DFT results

At the PBEsol+D3(BJ) level, C₄H₈N₂S₂ (space group C2/c) (at 4 GPa) shows a conduction-band effective mass of 1.71 m_e. According to rev-vdW-DF2, ZrS₃ (space group P2₁/m) has a conduction-band effective mass of 0.78 m_e. At the MS1 level, Na₄MgSi₂Se₆ (space group C2) (-1% uniaxial strain along [100]) shows a conduction-band effective mass of 0.77 m_e. At the HSE level, Y₂SO₆ (space group I4̄2m) shows a conduction-band effective mass of 1.17 m_e. At the HSE level, BeZn₃Se₄ (space group P4̄3m) (+3% uniaxial strain along [001]) shows a conduction-band effective mass of 0.16 m_e. According to WC, K₂TiBr₄I₂ (space group C2/m) (at 3 GPa) (remark: doubtful) has a conduction-band effective mass of 1.26 m_e. At the r2SCAN+D3(BJ) level, H₄CuO₂Cl₂ (space group Pmna) (at 7.5 GPa) (remark: doubtful) shows a conduction-band effective mass of 1.73 m_e. At the rev-vdW-DF2 level, ordered Sr₅N₂Se₀.₅S₁.₅ (space group P1) (-3% biaxial strain in the (010) plane) shows a conduction-band effective mass of 0.28 m_e. According to r2SCAN+D4, C6H4ClNO (space group P21) (remark: doubtful) has a conduction-band effective mass of 4.21 m_e. According to rev-vdW-DF2, C₄H₃FeO₄P (space group Cc) (remark: doubtful) has a conduction-band effective mass of 3.20 m_e. According to r²SCAN, ordered CaTe₀.₈Se₀.₂ (space group C2/m) (remark: doubtful) has a conduction-band effective mass of 0.37 m_e. At the r2SCAN+rVV10 level, InGaAl₅P₇ (space group R3m) shows a conduction-band effective mass of 0.33 m_e. At the rVV10 level, C₂H₆O₆ (space group P2₁/c) (remark: doubtful) shows a conduction-band effective mass of 3.85 m_e. At the rVV10 level, VS₂H (space group R3m) (+3% uniaxial strain along [1-100], other dimensions held) (remark: doubtful) shows a conduction-band effective mass of 1.76 m_e. According to WC, BaF2 (space group P63/mmc) (at 4 GPa) has a conduction-band effective mass of 0.58 m_e. According to mBEEF, C₃H₆N₁₀O₃ (space group P1) (remark: doubtful) has a conduction-band effective mass of 6.35 m_e. At the r²SCAN level, YSc2In2N5 (space group R3m) (+1.5% uniaxial strain along [0001], other dimensions held) shows a conduction-band effective mass of 0.41 m_e. According to r²SCAN, chalcopyrite MgGeP₂ (+3% biaxial strain in the (001) plane) has a conduction-band effective mass of 0.37 m_e. According to LAK, Li2Ti7Nb6O30 (space group P3) (-4.5% uniaxial strain along [1-100], other dimensions held) (remark: doubtful) has a conduction-band effective mass of 2.98 m_e. At the DFT-LDA level, Ba2PbS3 (space group P-3m1) shows a conduction-band effective mass of 0.33 m_e. According to r²SCAN, Cd2TaN3 (space group C2/m) (+1.6% uniaxial strain along [100]) (remark: doubtful) has a conduction-band effective mass of 0.30 m_e. At the r²SCAN level, Cd2HgZn2Te5 (space group I-4m2) shows a conduction-band effective mass of 0.08 m_e. At the r²SCAN level, In₄Al₂P₅As (space group P3m1) shows a conduction-band effective mass of 0.11 m_e. At the GGA-PBEsol level, Zn₃STe₂ (space group P3m1) (+0.5% uniaxial strain along [1-100]) (remark: doubtful: the gap is so narrow that the bands may be inverted) shows a conduction-band effective mass of 0.11 m_e. According to r²SCAN, ordered inverse spinel Zn₂TiO₄ (+0.75% biaxial strain in the (001) plane) has a conduction-band effective mass of 1.68 m_e. According to DFT-LDA, NaNbS₂ (space group P6̄m2) (-2% biaxial strain in the (0001) plane) has a conduction-band effective mass of 0.47 m_e. According to r2SCAN+rVV10, NaBa4Ta3O12 (space group Im-3m) (+1.5% shear strain between [110] and [001]) has a conduction-band effective mass of 0.81 m_e. At the DFT-LDA level, CSe₂ (space group Pbcn) shows a conduction-band effective mass of 0.77 m_e. At the SCAN level, BaSe (space group P63/mmc) shows a conduction-band effective mass of 0.53 m_e. According to r2SCAN+rVV10, Pb₅S₂I₆ (space group C2/m) has a conduction-band effective mass of 0.45 m_e. At the GGA-PBEsol level, ordered Na₀.₅Li₀.₅ScS₂ (space group P3m1) (-4.5% biaxial strain in the (0001) plane) shows a conduction-band effective mass of 0.63 m_e. According to rVV10, C₁₈H₈B₂N₄O₄ (space group P1̄) (at 3 GPa) (remark: doubtful: two programs disagree under rVV10) has a conduction-band effective mass of 1.98 m_e.